Computed values

## β-NaFeO2-type MgSnN₂
a fit to the RPA's screening (on r2SCAN's bands) results
screening parameter μ: 1.31 Å⁻¹

## Sc₂Bi in P6₃/mmc, nonmagnetic calculation
r²SCAN results
formation energy from the elements: -0.45 eV atom⁻¹

## Li₄Sr₃Ge₂N₆ in C2/m
r²SCAN results
net magnetic moment μ: 0.00 μB/atom

## CaMnZnSb₂ in P3̄m1
r²SCAN results
maximum local magnetic moment: 4.23 Bohr magnetons
net magnetization: 0.00 T
modulus of the electron spin polarization P(EF): 0.0 %
energy of the lowest non-ferromagnetic order relative to the ferromagnetic state: -234 meV per magnetic atom

## ThFe2Zn2 in I4/mmm
r²SCAN results
mean atomic volume: 17.5 Å³/atom

## CuSe in C2/c
HSE06 results
calculated band gap: 0.00 eV

## FeMoO4 in P-1
r2SCAN+U results
crystal density: 5.33 g/cm^3
decomposition energy (negative if stable): 1 meV/atom
lab value: FeMoO4 (β (MnMoO4 type, monoclinic), C2/m): density 4.368 g/cm³ (X-ray density)

## KPt4Ge in Cmcm
r²SCAN results
formation energy from the elements: -0.34 eV atom⁻¹